First-principles data

Crystal  Symmetry  System  Theory  Remark  Result  expt.
rhombohedral CuGePTe  R3m, No. 160  -  GGA-PBEsol  -  bulk modulus B_0 68 GPa  -
PtAl  Pmmn  -  GGA-PBEsol  -  volumetric mass density 12.52 g/cm3; average nearest-neighbor distance 2.564 Å; cell length a 2.837 Å; b-axis length 3.904 Å; c lattice constant 5.317 Å; ⟨d_NN⟩ (Pt site, 12-fold coordination) 2.789 Å  PtAl (P213): density = 12.8 g/cm³ (X-ray)
trigonal Mg₂CdO₃  P3̄m1, No. 164  at 2 gigapascals  r²SCAN  -  V/N 10 Å^3/atom  -
L12 Fe₃Pt  -  (110) plane strained biaxially by -2.4%  HSE  doubtful: the cells may be in different spin or electronic states, so their differences needn't come from the stated change  total energy per atom referenced to zero strain -48.85 meV per atom; average in-plane stress (σ_xx + σ_yy)/2 (tensile > 0) -2.089 GPa  -
triclinic ZnAl₂Se₃Te  P1, No. 1  -  PET-OMAD-S (machine-learned potential)  -  formation energy from the elements -0.7 eV atom⁻¹  -
monoclinic Ti₄MoWAl₆  C2/m, No. 12  +1.6% axial strain in the [010] direction  r²SCAN  -  density of electronic states g(E) within roughly 0.4 eV on either side of the Fermi level 0.570 states/eV per atom; total energy per atom referenced to zero strain 1.623 meV per atom; σ (uniaxial, tension positive) 2.506 GPa  -
trigonal Li₂AgIrCl₆  P3̄m1, No. 164  -  SCAN  -  average electron effective mass 1.28 m_0  -
monoclinic In₃GaTeS₃  Pm, No. 6  (001) plane strained biaxially by +1.5%  GGA-PBEsol  -  total energy per atom referenced to zero strain 2.060 meV per atom; average in-plane stress (σ_xx + σ_yy)/2 (tensile > 0) 0.863 GPa  -
tetragonal HfCu₂Si₂  I4/mmm, No. 139  -  GGA-PBEsol  -  lowest zone-center optical phonon frequency (negative if imaginary) 137.1 cm^-1; phonon-limited in-plane resistivity ρ_ab at 300 K 23.16 uOhm cm; phonon-limited electrical resistivity ρ_c at 300 K 31.51 uOhm cm; electron-phonon coupling parameter 0.297; electronic mean free path at T = 300 K 10.81 nm  -
RbC2N2Br  C2/m  -  GGA-PBEsol  -  cell length a 7.916 Å; b-axis length 4.628 Å; c lattice constant 9.565 Å; volumetric mass density 2.109 g/cm3; average nearest-neighbor distance 1.631 Å; conventional unit-cell parameter β 102.3 deg  -
orthorhombic Re₄CoNiSn₆  Immm, No. 71  -  GGA-PBEsol  -  polycrystalline transverse sound velocity 2.528 km s⁻¹; θ_D^el 315.0 K  -
triclinic AlPTeSe₃  P1, No. 1  -  r²SCAN  without LO-TO splitting  highest Γ-point phonon frequency 415 cm^-1  -
monoclinic La₃H₂FCl₆  Cm, No. 8  -  r2SCAN+D3(BJ)  -  volumetric mass density 3.873 g/cm3; average nearest-neighbor distance 2.617 Å; cell length a 7.082 Å; b-axis length 12.27 Å; c lattice constant 6.840 Å; conventional unit-cell parameter β 110.2 deg  -
IrIn6  P4/mmm  -1% biaxial strain in the (001) plane  r2SCAN+D3(BJ)  -  V/N 23 Å^3/atom  -
MoRu3Al2  Cmmm  -  HSE  -  calculated energy gap 0.0 eV  -
tetragonal PtAuSn₄  P4/mmm, No. 123  -  GGA-PBEsol  -  lowest zone-center optical phonon frequency (negative if imaginary) 47.77 cm^-1; phonon-limited in-plane resistivity ρ_ab at 300 K 23.05 uOhm cm; phonon-limited electrical resistivity ρ_c at 300 K 17.34 uOhm cm; electron-phonon coupling parameter 0.606; electronic mean free path at T = 300 K 6.968 nm  -